compound	system	method	remark	result
cubic ZnS (F-43m) doped with Ga on 6.25% of the Zn sites (1.6×10²¹ cm⁻³)	without spin-orbit coupling, periodic arrangement of neutral dopant atoms, undoped bulk r2SCAN cell dimensions	HSE06 on r2SCAN geometries	not checked against measurements	calculated mean energy of the majority-spin impurity band in the gap (above the valence band edge) 2.87 eV; calculated bottom of the majority-spin impurity band in the gap (above the valence band edge) 2.51 eV; calculated top of the majority-spin impurity band in the gap (above the valence band edge) 2.90 eV; filling of the majority-spin impurity band in the gap 100 %; share on Ga of the majority-spin impurity band in the gap 40 %; share on Ga's neighbors of the majority-spin impurity band in the gap 46 %
Se-site-doped ZnSe (F-43m) with 6.9×10²⁰ Sb atoms per cm³ (3.12% of that sublattice)	neutral dopant in a -43m configuration, repeated periodically, cell clamped at the dopant-free r2SCAN lattice, SO coupling ignored	TASK on r2SCAN geometries	not checked against measurements; another form is close in energy, and other methods may prefer it; its carriers are neither clearly free nor bound; the valence band edge is ill-defined	calculated mean energy of the majority-spin impurity band in the gap (above the valence band edge) 0.21 eV; calculated bottom of the majority-spin impurity band in the gap (above the valence band edge) 0.10 eV; calculated top of the majority-spin impurity band in the gap (above the valence band edge) 0.32 eV; filling of the majority-spin impurity band in the gap 100 %; share on Sb of the majority-spin impurity band in the gap 32 %; share on Sb's neighbors of the majority-spin impurity band in the gap 15 %
4H-SiC (P63mc) with Tl on 1.56% of the C sites (7.6×10²⁰ cm⁻³)	periodic array of neutral dopants, site beside 4 Si (hexagonal), at the undoped r2SCAN lattice, site symmetry 3m, no spin-orbit coupling	LAK on r2SCAN geometries	not checked against measurements; another form is close in energy, and other methods may prefer it	calculated mean energy of the majority-spin impurity band in the gap (above the valence band edge) 1.42 eV; calculated bottom of the majority-spin impurity band in the gap (above the valence band edge) 1.20 eV; calculated top of the majority-spin impurity band in the gap (above the valence band edge) 1.70 eV; filling of the majority-spin impurity band in the gap 100 %; share on Tl of the majority-spin impurity band in the gap 31 %; share on Tl's neighbors of the majority-spin impurity band in the gap 25 %
γ-InSe (R3m) with 6.25 % of the Se atoms substituted by Br, i.e. 1.1×10²¹ Br per cm³	bulk layered crystal, ordered array of neutral dopants, site bonded to 3 In in the upper half of its layer (along z), undoped r2SCAN+rVV10 lattice, site symmetry 3m, no SOC	LAK on r2SCAN+rVV10 geometries	not checked against measurements; another form is close in energy, and other methods may prefer it; its carriers are neither clearly free nor bound	calculated mean energy of the majority-spin impurity band in the gap (above the valence band edge) 1.00 eV; calculated bottom of the majority-spin impurity band in the gap (above the valence band edge) 0.56 eV; calculated top of the majority-spin impurity band in the gap (above the valence band edge) 1.17 eV; filling of the majority-spin impurity band in the gap 99 %; share on Br of the majority-spin impurity band in the gap 10 %; share on Br's neighbors of the majority-spin impurity band in the gap 38 %
4H-SiC (P63mc) with N on 0.781% of the Si sites (3.8×10²⁰ cm⁻³)	periodic array of neutral dopants, site beside 4 C (quasi-cubic), at the undoped r2SCAN lattice, site symmetry m, no spin-orbit coupling	TASK on r2SCAN geometries	not checked against measurements; another form is close in energy, and other methods may prefer it	calculated mean energy of the majority-spin impurity band in the gap (above the valence band edge) 1.05 eV; calculated bottom of the majority-spin impurity band in the gap (above the valence band edge) 0.93 eV; calculated top of the majority-spin impurity band in the gap (above the valence band edge) 1.12 eV; filling of the majority-spin impurity band in the gap 100 %; share on N of the majority-spin impurity band in the gap 34 %; share on N's neighbors of the majority-spin impurity band in the gap 33 %
Zn-substituted 4H-SiC (P63mc, 6.25% of Si atoms replaced, dopant density 3.0×10²¹ cm⁻³)	neutral impurity under periodic boundary conditions, hexagonal-layer site surrounded by 4 C, site-symmetry group 3m, cell held at the undoped r2SCAN lattice, without spin-orbit coupling	LAK on r2SCAN geometries	not checked against measurements; another form is close in energy, and other methods may prefer it; its carriers are neither clearly free nor bound; the valence band edge is ill-defined	calculated mean energy of the majority-spin impurity band in the gap (above the valence band edge) 0.31 eV; calculated bottom of the majority-spin impurity band in the gap (above the valence band edge) -0.16 eV; calculated top of the majority-spin impurity band in the gap (above the valence band edge) 0.67 eV; filling of the majority-spin impurity band in the gap 38 %; share on Zn of the majority-spin impurity band in the gap 19 %; share on Zn's neighbors of the majority-spin impurity band in the gap 55 %
4H-SiC (P63mc) with In on 0.781% of the C sites (3.8×10²⁰ cm⁻³)	periodic array of neutral dopants, site beside 4 Si (hexagonal), at the undoped r2SCAN lattice, site symmetry 3m, no spin-orbit coupling	TASK on r2SCAN geometries	not checked against measurements; another form is close in energy, and other methods may prefer it	calculated mean energy of the majority-spin impurity band in the gap (above the valence band edge) 1.29 eV; calculated bottom of the majority-spin impurity band in the gap (above the valence band edge) 1.09 eV; calculated top of the majority-spin impurity band in the gap (above the valence band edge) 1.60 eV; filling of the majority-spin impurity band in the gap 100 %; share on In of the majority-spin impurity band in the gap 32 %; share on In's neighbors of the majority-spin impurity band in the gap 25 %